Formula; Space group; Theory; Cell volume per atom [A^3/atom]
Nb4C2SbS; P-6m2; r²SCAN; 14.8